Simulation summary

crystal	system	method	remark	energy relative to the polar phase [meV per 8-atom cell]
single layer of NbOI₂-structured TaOClI with Cl and I alternating on the bridging sites and the metal atoms paired across Cl	in a form with no polar shift, on the polar form's lattice	r2SCAN meta-GGA	not checked against measurements; it has no polar well	0.0
single layer of NbOI₂-structured TaOBrI with Br and I alternating on the bridging sites and the metal atoms paired across Br	in a form with no polar shift, on the polar form's lattice	r2SCAN+rVV10	not checked against measurements; it has no polar well	0.0